First-principles data

- Y2Ge2O5 (P-3m1, No. 164), in the unit cell of Sc2Ge2O5: rVV10 average distance from each atom to its closest neighbor 2.248 Å, Y-site bond length averaged over the 3 nearest neighbours 2.096 Å
- Ge3Si5 (Cm, No. 8), at 8 GPa: LDA mean atomic volume 19.1 Å3/atom
- C15 ZrZn2 (Fd-3m, No. 227): GGA-PBEsol Poisson's ratio νH in the Hill approximation 0.284, longitudinal acoustic velocity (polycrystalline average) 5.090 km s⁻¹, polycrystalline shear wave velocity 2.794 km s⁻¹, θD from the mean sound velocity 367.7 K; vs measured: Debye temperature 327 K (cubic Laves phase, MgCu2 type, polycrystal, calorimetric, at 0 K, zero field)
- CdFeTe2 (P-4m2, No. 115), +1% (001) biaxial strain: GGA-PBEsol magnetic moment 0.00 μ_B/atom
- Al3NPAs (Imm2): PET-MAD-S 1.6 (machine-learned potential) lowest optical phonon frequency at Γ (imaginary shown as negative) 116.4 cm^-1
- Ba3Ti2SnO9 (Cmmm, No. 65): rev-vdW-DF2 calculated Eg 2.30 eV
- AlBN2 (P-3m1), at 0.5 GPa: PBE+D3(BJ) calculated Eg^dir 2.033 eV
- Ni2OSBr2 (Pmm2): revTPSS density of states within about 0.2 eV of the Fermi energy 0.403 states/eV per atom, spin polarization around the Fermi energy 19.28 %, max. atomic spin moment ms 0.597 Bohr magnetons
- SnC3 (P-4m2, No. 115), -1.6% axial strain in the [001] direction: PW91 calculated Eg^dir 0.625 eV
- Ti12Zn2TlSn (P-6m2, No. 187): GGA-PBEsol mean atomic volume 16.7 Å3/atom
- BaSnNb2O6 (P4/mmm, No. 123), in the unit cell of PbSnNb2O6: GGA-PBEsol average distance from each atom to its closest neighbor 2.177 Å, Ba-site bond length averaged over the 12 nearest neighbours 2.859 Å
- SnCdBi4Te8, two-dimensional structure: GGA-PBEsol (remark: doubtful) IP 5.29 eV